DFT results

Calculations on the Mg_Si–Mg_Si center in 4H-SiC (space group P63mc, #186) (hexagonal and quasi-cubic Si sites, net spin 2 μB at charge 0 and 3 μB at charge -1, metastable configuration at charge -1) with r²SCAN (remark: the spin is unsure; may be a broken-symmetry spin state; such energies were too low in their lab check) yield a vertical PL energy, conduction band electron captured by the defect at q = 0 of 1.99 eV, an E_abs for electron photoemission to the conduction band from q = -1 (vertical) of 2.41 eV, an Eem^vert (h⁺ capture, initial q = -1) of 0.20 eV and a vertical optical transition energy for hole ionization at q = 0 of 0.62 eV. Calculations on the H_i–O_i center in β-Ga2O3 (spin state with total moment 1 μB for defect charge +2 and 0 μB for defect charge +1) with HISS (remark: the pair isn't bound at some charges; such values missed their lab check) yield a vertical PL energy, conduction band electron captured by the defect at q = +2 of 2.10 eV.